| crystal | symmetry | method | result |
|---|---|---|---|
| Mg₃CrN₄ | Pmn2₁ | r2SCAN | Cr 3d PDOS per atom integrated over occupied states 4.2; DOS-weighted average of E − E_VBM over occupied Cr 3d states -3.40 eV; N 2p PDOS per atom integrated over occupied states 4.5; DOS-weighted average of E − E_VBM over occupied N 2p states -2.14 eV |
| C14H14CuIN2O2 | Pc | r²SCAN+rVV10 | electron DOS effective mass 4.9 m0; conduction band effective density of states N_c at 300 K 2.7e+20 cm^-3; splitting between the lowest and second-lowest conduction bands 0.00 eV; effective hole mass 3.5 m0; hole DOS mass m_dh 4.8 m0; hole effective density of states (Nv) at 300 K 2.6e+20 cm^-3 |
| Fe₂NiPd₆ | Fmmm | r2SCAN | worst-axis ρ_0λ 13.7 ×10⁻¹⁶ Ω m²; spin polarization P of the electric current 60 % |
| BaSrGdSbO₆ | P1̄ | HSE06 | calculated electronic band gap 5.63 eV |